{"formula": "MoV₂TaO₆", "sg": "R3, no. 146", "xc": "vdW-DF", "remark": "doubtful", "net magnetization [μ_B/atom]": 0.30}